| Crystal | System | Method | Remark | ALD window start temperature (temperature scan 50 to 400 °C) [°C] |
|---|---|---|---|---|
| thermal atomic layer deposition of iridium on the Ir(211) surface from CpIr(η4-C4H6) followed by H2O | doses: 10 Pa for 2 s then 100 Pa for 10 s, with 5 s purges | a mean-field microkinetic model on r2SCAN+rVV10//rev-vdW-DF2 (worse than guessing on published processes) | this model missed its lab check; every site acts as a step edge in the model; the precursor already loosens a ligand as it lands; the model has no sink for the precursor's carbon, so any that stays limits growth | 400 |
| MoCp2H2/O2 thermal ALD process for Mo on Mo(111) | doses: 10 Pa for 2 s then 100 Pa for 10 s, with 5 s purges | a mean-field microkinetic model on r2SCAN+rVV10//rev-vdW-DF2 (worse than guessing on published processes) | this model missed its lab check; the growth of metal is probably false, as such processes give oxides; the precursor already loosens a ligand as it lands; the model has no sink for the precursor's carbon, so any that stays limits growth; saturation is unsure, as dense layers rebuild the surface | 350 |
| thermal ALD of Cu on Cu(111) with an [Cu(Me-amd)]2 half-cycle then an Al(CH3)3 half-cycle | doses: 10 Pa for 2 s then 100 Pa for 10 s, with 5 s purges, Me-amd: N,N'-dimethylacetamidinate | a mean-field microkinetic model on rev-vdW-DF2 (worse than guessing on published processes) | this model missed its lab check; the window may not be saturated; the precursor already loosens a ligand as it lands; the model has no sink for the precursor's carbon, so any that stays limits growth | 100 |